Simulation summary

α-Bi2Se3, Al interstitial / DD-RSH-CAM / nearest-neighbour distance dNN of Al (neighbour: Se), charge +3 2.34 Å
ordered Mg0.25Zn0.75Se (P-43m), Zn-site Al, an ordered alloy / HSE06 / nearest-neighbour distance dNN of Al (neighbour: Se), charge +1 2.41 Å / Al off-site displacement, q = +1 0.01 Å